First-principles data

Q: What does r2SCAN on r2SCAN+rVV10 geometries give for B replacing Zn at the 180° (21-30) DW in wurtzite-phase ZnO (stepped IDB* (a kink each 2½ cells), propagating through movement of those kinks, net defect charge +1, one defect in each 89 Å² of wall) (remark: not checked against measurements; uncorrected for its images' field, which can attract the wall)?
A: The defect–wall interaction energy, with attraction counted as positive is 0.196 eV and the magnitude of the defect energy difference between the two domains is 0.000 eV.